r²SCAN run on Sc4In3N7 in R3m, -3% uniaxial strain along [0001] finished: mean transverse strain = 0.625 %
r²SCAN run on Al3RhGa2 in Immm finished: formation energy = -0.29 eV per atom
vdW-DF-cx run on α-nitrogen (N), under an applied pressure of 2 GPa finished: volume = 16.8 Å³ per atom
GGA-PBEsol run on ordered Cs1.5Rb0.5Te in P-4m2 finished: volume = 55.0 Å³ per atom
GGA-PBEsol run on cubic perovskite CaFeO3 in Pm-3m finished: lowest optical phonon at the zone centre (negative if imaginary) = 116.4 cm⁻¹
N12 run on LaAuS2 in Pmma finished: theoretical band gap = 0.27 eV
GGA-PBEsol run on Hf3As4 in I-43d finished: Poisson's ratio (Hill average) = 0.266, longitudinal speed of sound in a polycrystal = 4.586 km/s, transverse speed of sound in a polycrystal = 2.588 km/s, elastic Debye temperature = 324.1 K
r2SCAN+D3(BJ) run on TaWSe3Te in Pm finished: volume = 22.5 Å³ per atom
SevenNet-0 (machine-learned potential) run on Ba3Tl2O5Se in P4/mmm finished: elastic constant C11 = 74.60 GPa, elastic constant C12 = 85.79 GPa, elastic constant C13 = 29.77 GPa, elastic constant C33 = 49.55 GPa, elastic constant C44 = 6.69 GPa
mBEEF run on Au6Bi3Te2Se in Cm finished: theoretical band gap = 0.00 eV
HSE run on NbRhGe in F-43m, +1.5% strain applied along the [110] axis finished: theoretical smallest direct gap = 1.655 eV
DFT-LDA run on WAs2 in C2/m, +2% strain applied along the [010] axis finished: density of states within about 0.2 eV of the Fermi level = 0.421 states/eV per atom
evGW0@r2SCAN run on ordered Cd0.25Hg0.25Zn0.5S in Cm, +1.5% strain applied along the [010] axis finished: theoretical smallest direct gap = 2.219 eV
GGA-PBEsol run on perovskite KMgF3 in Pm-3m finished: lattice constant a = 3.988 Å, density = 3.151 g/cm³, mean distance to the nearest neighbour = 2.159 Å, mean distance from Mg to its 6 nearest neighbours = 1.994 Å; vs measured: a = 3.99 Å (cubic perovskite), density = 3.15 g/cm³ (perovskite)
r²SCAN run on RbBiS2 in R3m finished: formation energy = -0.90 eV per atom
GGA-PBEsol run on ordered TaW0.5Mo0.5C2 in P3m1 finished: density of states within about 0.2 eV of the Fermi level = 0.630 states/eV per atom, shear modulus (Hill average) = 190.9 GPa, Young's modulus (Hill average) = 483.4 GPa, elastic constant C11 = 543.5 GPa, elastic constant C12 = 222.3 GPa, elastic constant C13 = 204.3 GPa